## H–Ge(111) (one H on each surface Ge), ordered monolayer of the alkyne C6H10 (Ge-H* + R-C≡CH → Ge-CH=CHR*, R = butyl), molecular coverage 3.61 nm⁻², 1 per periodic cell
r²SCAN+rVV10 on rev-vdW-DF2 geometries results
remark: not checked against measurements
per-molecule reaction energy ΔE_r (from the uncoated surface and gaseous reactant, ΔE_r < 0 favorable): -2.26 eV

## a-SiOC with 9% C and no H, with a single Ir interstitial, charge state +2, averaged over the lowest-energy site in each cell
r²SCAN results
remark: the glass is a bond-switching model
net Bader charge of Ir: -0.40 e
net spin magnetization: 1 μB

## stack of 6 WSe2 monolayers in AbA BcB AbA CaC AbA BcB order, site letters run upward through the stack, cations lowercase and anions uppercase
rev-vdW-DF2 results
remark: not checked against measurements
mean electrostatic potential at the atomic positions in layer 2 referenced to that in layer 1 (bottom layer counted first): -40.9 mV
mean electrostatic potential at the atomic positions in layer 3 referenced to that in layer 2 (bottom layer counted first): 51.8 mV
mean electrostatic potential at the atomic positions in layer 4 referenced to that in layer 3 (bottom layer counted first): 52.2 mV
mean electrostatic potential at the atomic positions in layer 5 referenced to that in layer 4 (bottom layer counted first): -52.4 mV
mean electrostatic potential at the atomic positions in layer 6 referenced to that in layer 5 (bottom layer counted first): -62.3 mV

## H substituting for one Co atom at a depth of 1.9 Å in Co/Si-terminated CoSi2(110), H at the side of the vacancy, vacancy formation included
BEEF-vdW on rescaled rev-vdW-DF2 geometries results
remark: the same calculation in rev-vdW-DF2 missed its lab check on pure metals
substitutional energy of H in place of Co (H from ½ H2 gas, Co to FM bulk Co): 2.45 eV
energy of the impurity at this site relative to the same kind of site 3.8 Å deep (negative means more stable here): -0.06 eV

## CH2N* → HCN* + H* on Al/Cu-terminated θ-CuAl2(101)
RPBE//rev-vdW-DF2 results
remark: not checked against measurements
reaction energy for separately adsorbed reactants and products: 0.37 eV

## Al7BN8 (#8), ruthenium-on-aluminum substitution, ordered alloy, Wyckoff position 4b, coordinated by 4 N at an average distance of 1.90 Å
HSE06 results
remark: less sure for a partly filled d or f shell; the host's gap may be too narrow
(+3/+2) defect level above the top of the valence band: 0.48 eV
(+3/+2) defect level below the bottom of the conduction band: 4.56 eV
(+2/+1) defect level above the top of the valence band: 1.35 eV
(+2/+1) defect level below the bottom of the conduction band: 3.69 eV
(+1/0) defect level above the top of the valence band: 2.30 eV
(+1/0) defect level below the bottom of the conduction band: 2.75 eV

## the gas-phase ion-pair formation e⁻ + As(OEt)3 → As(OEt)2⁺ + OEt⁻ + e⁻
CCSD(T)//ωB97X-D3(BJ) results
remark: not checked against measurements
thermochemical reaction threshold ΔE(0 K): 8.50 eV

## monoclinic zirconia, hafnium–oxygen complex (Hf_Zr–O_i), charge -1, spin 1/2, about C1 symmetry, nucleus: O with 1 Hf at 2.05 Å and 2 Zr at 2.07 to 2.12 Å, 4.48 Å from the atom with the most spin
r²SCAN on HSE06 geometries results
remark: this charge is never the stable one; in a test radical the isotropic part was over 25% off the all-electron value
¹⁷O Fermi contact term: -6.84 MHz
anisotropic ¹⁷O hyperfine coupling constant b (A∥ = a + 2b): -3.80 MHz

## CH3OH* → CH3* + OH* on Ir(211) precovered with 12.8 F atoms/nm², surface cell area 1.09 nm²
optB88-vdW//rev-vdW-DF2 results
remark: the same calculation in rev-vdW-DF2 missed its lab check on clean surfaces' barriers; the layer rearranges into a higher form than its reference, and a lower one may exist; the barrier may be far too high, as the path may not begin at the reactant's lowest pose
E_a of the reverse step, with the products adsorbed apart as the reference: 0.90 eV

## F at the coincidence interface of Ru(0001) with N-terminated TiN(111), substituting on the most compressed Ru site, one solute atom per 1.01 nm², matched at 16:13 surface cells, rotated by 13.9°, TiN strained by 0.3% and 0.3%
r²SCAN results
remark: not checked against measurements; an idealized interface, with no sites tried inside the TiN
E_seg relative to a substitutional site in bulk Ru (negative if bound): -2.01 eV

## bixbyite In2O3(111) ALD starting surface with 3.4 bridging hydroxyls (OH) per nm², reaction O-H* + InMe3 → O-InMe2* + CH4 (first ligand exchange), 1.78 nm² surface cell
RPBE//r²SCAN+rVV10 results
remark: r2SCAN+rVV10 missed its lab check on barriers
reaction barrier, largest energy increase from a minimum to a saddle: 0.47 eV

## amorphous In-Ga-Zn-O (In:Ga:Zn = 2:1:3), Zn atom (bonded to 4 O; 2.67 Å from the defect) at an O vacancy holding two H (charge 0; as two H on metals; the missing O was bonded to 3 In and 1 Zn; nearest metals In at 2.0 Å, Zn at 2.3 Å, In at 2.5 Å, In at 2.5 Å and Zn at 2.6 Å)
LAK on r²SCAN geometries results
remark: such values missed their lab check; a learned potential made the glass; the sign means little, as η is near 1
⁶⁷Zn C_Q: 26.7 MHz